CaMgIn₆ [P4/mmm] / DFT (r2SCAN) / plasma frequency 7.32 eV / rms electron group velocity at E_F 10.7 ×10⁵ m/s / product of resistivity and mean free path 10.4 ×10⁻¹⁶ Ω m² / smallest intraband plasma frequency 7.22 eV / ħω_p (max) 7.37 eV / ρ × λ (best axis) 10.4 ×10⁻¹⁶ Ω m²